DFT results

We ran HSE06 on a (0 1 0) slab of Ag2CrGaF8 (Cmmm) (3.8 Å film) and found that its theoretical band gap is 4.19 eV. When the (001) surface of EuMoO4 (I41/a) (5.8 Å film) is calculated with r2SCAN+SOC, the net magnetic moment is 1.16 μB/atom. We ran r2SCAN on NbAu2Ag (R3m) and found that its formation energy is -0.03 eV/atom. We ran PBEsol on Ir on the W site in monoclinic WP2 (1 in 12) and found that its density of states within about 0.4 eV of the Fermi level is 0.285 states/eV per atom. We ran PBEsol on a neutral Ru vacancy defect in Hf3Ru2Ir (P4/mmm) (24-atom cell) and found that its density of states within about 0.4 eV of the Fermi level is 0.482 states/eV per atom. We ran PBEsol on a neutral N vacancy defect in Ca2NiAuN (P4/mmm) (30-atom cell, from the pure elements) and found that its formation energy is 2.99 eV. When Fe on the Zn site in cubic ZnO2 (6.25% Fe) is calculated with r2SCAN, the net spin moment of the cell is 4 μB and the largest spin moment on one atom is 3.582 μB. When a neutral C vacancy in Ti4GeC2P (P-6m2) (32-atom cell, from the pure elements) is calculated with HSE06 (remark: doubtful: it includes the strain energy of another functional's geometry), the formation energy is 3.05 eV.